Calculated properties

α-cristobalite SiO2(101) slab with 4.9 single Si–OH groups per square nanometer of surface, reaction O-GaEt2* + NH2 → O-GaEt(CH2CH2)* + NH3 (hydrogen abstraction by a radical; following O-H* + GaEt3 → O-GaEt2* + C2H6; the grafted Ga is bonded to one O and one OH of the surface), lateral cell size 1.63 nm²; HSE06-D3(BJ)//r²SCAN+rVV10 (remark: not checked against measurements; no other adsorption site was searched); reactant Ead (negative for exothermic adsorption) -0.53 eV
hydroxylated bixbyite In2O3(111) surface with a bridging OH density of 3.4 nm⁻², reaction OH* + phenol → OPh* + H2O (surface group's replacement), lateral cell area of 1.78 nm²; HSE06-D3(BJ)//r²SCAN+rVV10 (remark: not checked against measurements); pre-reaction adsorption energy, negative when bound -1.59 eV; reaction energy ΔE, separated reactants → separated products, at the most favorable site found -0.91 eV
HfO2(-111) (monoclinic, fluorinated surface, 18.3 F/nm²), ligand transfer F* + PCl3 → Cl* + PFCl2, which hands Cl to a top Hf atom (originally bonded to 5 F and 3 O), A = 1.31 nm² per surface cell; rev-vdW-DF2//r²SCAN+rVV10 (remark: not checked against measurements; the starting site has a lower form; the surface is metastable, as it has a lower form); binding energy of the reactant on the surface before reaction (negative if bound) -0.34 eV; reaction energy from the separated reactants to the adsorbed products, before desorption 0.35 eV; reaction energy ΔE = E(separated products) − E(separated reactants), lowest-energy surface structure found 0.17 eV
Si(111), with one H on each top Si atom, etch step (*Si)2SiBr2 + Br2(g) → (*Si)SiBr3 + *SiBr (Br2 breaking the Si-Si back bond; once the site has reacted with 1 HBr), 1.15 nm² cell; rev-vdW-DF2//r²SCAN+rVV10 (remark: not checked against measurements); binding energy of the reactant on the surface before reaction (negative if bound) -0.42 eV
Ge(111) with a monolayer of H (one on each outermost Ge atom), etch step (*Ge)3GeH + MeOH(g) → (*Ge)3Ge(OCH3) + H2(g) (MeOH replacing H), 1.25 nm² slab model; HSE06-D3(BJ)//r²SCAN+rVV10 with a ωB97M-V cluster correction (remark: not checked against measurements); initial-state adsorption energy Ead (negative for binding) -0.20 eV; reaction energy ΔEr (free reactants → free products) -0.08 eV; reaction energy from separated reactants to adsorbed products -0.15 eV; E_des of the gaseous product 0.07 eV
adsorbate-free m-ZrO2(001), etch step SOCl2(g) → Cl (on 2 Zr) + SOCl (on 1 O and 2 Zr), with the surface's Zr-O parted (SOCl2 breaking its S-Cl bond), A = 1.07 nm² per surface cell; r²SCAN+rVV10 (remark: not checked against measurements; the surface is metastable, as it has a lower form); binding energy of the reactant on the surface before reaction (negative if bound) -1.38 eV; ΔE from the separated reactants to the product -3.37 eV
NH2/NH-terminated β-Si3N4(0001) (6.0 and 6.0 nm⁻², respectively), reaction N-H* + AlBr3 → N-AlBr2* + HBr (first ligand exchange), lateral cell size 1.50 nm²; HSE06-D3(BJ)//r²SCAN+rVV10 (remark: not checked against measurements); reactant Ead (negative for exothermic adsorption) -2.59 eV; reaction energy after byproduct desorption, relative to the separated reactants -0.74 eV; ΔE_rxn (separated reactants → separated products, best site found) -1.06 eV; reaction energy from isolated reactants to adsorbed products (before desorption) -1.22 eV; ΔE_des (gaseous product) 0.48 eV
2×1-reconstructed Si0.5Ge0.5(100) surface, one Cl per dimer atom, etch step (*Ge)(*Si)SiCl2 + Cl(g) → (*Ge)SiCl3 + *Si• (Cl• breaking the Si-Si back bond; once the site has reacted with 1 Cl2), A = 1.22 nm² per surface cell; r²SCAN+rVV10 (remark: not checked against measurements; includes the strain of a crowded layer; one random arrangement of the alloy; without the halogen atom's spin-orbit coupling); binding energy of the reactant on the surface before reaction (negative if bound) -0.35 eV
pristine Nb(110) surface, reaction ZnEt2 → ZnEt* + Et* (dissociative adsorption), lateral cell area of 1.23 nm²; r²SCAN+rVV10 (remark: not checked against measurements); pre-reaction adsorption energy, negative when bound -1.81 eV; ΔE_rxn from the separated reactants to the product -2.85 eV; ΔE_rxn from the separated reactants to the product, at the most favourable site found -2.90 eV